We ran r2SCAN-D4//ωB97X-D3(BJ) on the gas-phase ion-pair formation e⁻ + Hf(NMe2)(OH)3 → Hf(OH)3⁻ + NMe2⁺ (rearranged) + e⁻ (remark: not checked against measurements) and found that its thermochemical threshold at 0 K is 9.38 eV.

When the gas-phase dissociative ionization e⁻ + Nb(O)HEt2 → Nb(O)Et2⁺ + H + 2 e⁻ is calculated with PBE0-D3(BJ)//ωB97X-D3(BJ) (remark: not checked against measurements), the thermochemical threshold at 0 K is 9.30 eV.

We ran CCSD(T)//ωB97X-D3(BJ) on the gas-phase dissociative electron attachment e⁻ + SiCl3(NEt2) → SiCl2(NEt2) + Cl⁻ (remark: not checked against measurements) and found that its thermochemical threshold at 0 K is 1.23 eV.

When the gas-phase dissociative ionization e⁻ + LaCl2(NEt2) → LaCl(NEt2)⁺ (rearranged) + Cl + 2 e⁻ is calculated with r2SCAN-D4//ωB97X-D3(BJ) (remark: not checked against measurements), the thermochemical threshold at 0 K is 10.31 eV.

When Cl⁻ formation from gaseous LaCl₃(CO) by electron-induced ion-pair dissociation, leaving LaCl₂(CO)⁺ is calculated with CCSD(T)//ωB97X-D3(BJ) (remark: not checked against measurements), the thermochemical threshold at 0 K is 7.62 eV.

We ran CCSD(T)//ωB97X-D3(BJ) on the gas-phase ion-pair formation e⁻ + SiCl4(NHMe2) → SiCl3(NHMe2)⁺ + Cl⁻ + e⁻ (remark: not checked against measurements) and found that its thermochemical threshold at 0 K is 5.62 eV.

When F⁺ fragment ion production via e⁻ + FeF(CO)₃ → Fe(CO)₃ + F⁺ + 2e⁻ in the gas phase is calculated with CCSD(T)//ωB97X-D3(BJ) (remark: not checked against measurements; some of this molecule's thresholds have a large triples correction; a ground state's spin is unsure; spin-contaminated), the thermochemical threshold at 0 K is 21.78 eV.

When the gas-phase dissociative ionization e⁻ + Ru(acac)2(cod) → Ru(acac)(cod) + acac⁺ (rearranged) + 2 e⁻ (acac: acetylacetonato, cod: 1,5-cyclooctadiene) is calculated with ωB97M-V//ωB97X-D3(BJ) (remark: not checked against measurements), the thermochemical threshold at 0 K is 11.28 eV.

When the gas-phase dissociative ionization e⁻ + AsH(OiPr)2 → AsH(OiPr) + OiPr⁺ (rearranged) + 2 e⁻ is calculated with r2SCAN-D4//ωB97X-D3(BJ) (remark: not checked against measurements), the thermochemical threshold at 0 K is 8.63 eV.

We ran PBE0-D3(BJ)//ωB97X-D3(BJ) on the gas-phase dissociative ionization e⁻ + Zr(vinyl)(NMe2)3 → Zr(NMe2)3⁺ + C2H3 + 2 e⁻ (remark: not checked against measurements) and found that its thermochemical threshold at 0 K is 8.60 eV.

We ran CCSD(T)//ωB97X-D3(BJ) on the gas-phase ion-pair formation e⁻ + TeCl(OtBu) → TeCl⁻ + OtBu⁺ (rearranged) + e⁻ (remark: not checked against measurements) and found that its thermochemical threshold at 0 K is 6.02 eV.

We ran ωB97M-V//ωB97X-D3(BJ) on the gas-phase dissociative ionization e⁻ + ZnCl(NMe2) → ZnCl + NMe2⁺ (rearranged) + 2 e⁻ (remark: not checked against measurements) and found that its thermochemical threshold at 0 K is 8.58 eV.

We ran CCSD(T)//ωB97X-D3(BJ) on the gas-phase dissociative ionization e⁻ + Mo(MeCp)(CO) → Mo(MeCp) + CO⁺ + 2 e⁻ (remark: not checked against measurements; some of this molecule's thresholds have a large triples correction; a ground state's spin is unsure) and found that its thermochemical threshold at 0 K is 16.35 eV.

When the gas-phase dissociative electron attachment e⁻ + WCl5(NHtBu) → WCl5 + NHtBu⁻ is calculated with PBE0-D3(BJ)//ωB97X-D3(BJ) (remark: not checked against measurements), the thermochemical threshold at 0 K is 1.55 eV.

When the gas-phase dissociative ionization e⁻ + MoCl5(NH2) → MoCl4(NH2) + Cl⁺ + 2 e⁻ is calculated with CCSD(T)//ωB97X-D3(BJ) (remark: not checked against measurements; some of this molecule's thresholds have a large triples correction), the thermochemical threshold at 0 K is 14.12 eV.

When the gas-phase dissociative ionization e⁻ + Hf(allyl)(NMe2)3 → Hf(allyl)(NMe2)2⁺ + NMe2 + 2 e⁻ is calculated with r2SCAN-D4//ωB97X-D3(BJ) (remark: not checked against measurements), the thermochemical threshold at 0 K is 8.74 eV.

We ran r2SCAN-D4//ωB97X-D3(BJ) on the gas-phase dissociative electron attachment e⁻ + MgCp2(OH2) → MgCp(OH2) + Cp⁻ (remark: not checked against measurements) and found that its thermochemical threshold at 0 K is 1.55 eV.

We ran B2GP-PLYP-D3(BJ)//ωB97X-D3(BJ) on the reaction Co(SiH₃)(CO)₂(g) + e⁻ → Co(SiH₃)(CO)⁺(g, rearranged) + CO(g) + 2e⁻ (remark: not checked against measurements; a ground state's spin is unsure) and found that its thermochemical threshold at 0 K is 8.65 eV.

We ran PBE0-D3(BJ)//ωB97X-D3(BJ) on the gas-phase dissociative ionization e⁻ + Ti(CH2tBu)Cl3 → TiCl3⁺ + CH2tBu + 2 e⁻ (remark: not checked against measurements) and found that its thermochemical threshold at 0 K is 11.06 eV.

When the gas-phase ion-pair formation e⁻ + S(NHMe)(NEtMe) → S(NEtMe)⁻ + NHMe⁺ (rearranged) + e⁻ is calculated with r2SCAN-D4//ωB97X-D3(BJ) (remark: not checked against measurements), the thermochemical threshold at 0 K is 7.07 eV.

When the gas-phase ion-pair formation e⁻ + SiMe3(NMe2) → SiMe3⁻ + NMe2⁺ (rearranged) + e⁻ is calculated with CCSD(T)//ωB97X-D3(BJ) (remark: not checked against measurements), the thermochemical threshold at 0 K is 8.94 eV.

When the gas-phase dissociative ionization e⁻ + Mo(vtms)(CO)5 → Mo(vtms)(CO)4⁺ + CO + 2 e⁻ (vtms: vinyltrimethylsilane) is calculated with PBE0-D3(BJ)//ωB97X-D3(BJ) (remark: not checked against measurements; a structure keeps a stray imaginary mode), the thermochemical threshold at 0 K is 8.70 eV.

We ran ωB97M-V//ωB97X-D3(BJ) on the gas-phase dissociative electron attachment e⁻ + Hf(vinyl)(NMe2)3 → Hf(vinyl)(NMe2)2⁻ + NMe2 (remark: not checked against measurements) and found that its thermochemical threshold at 0 K is 4.12 eV.

We ran B2GP-PLYP-D3(BJ)//ωB97X-D3(BJ) on the gas-phase dissociative ionization e⁻ + PH(NMe2) → PH + NMe2⁺ (rearranged) + 2 e⁻ (remark: not checked against measurements) and found that its thermochemical threshold at 0 K is 8.64 eV.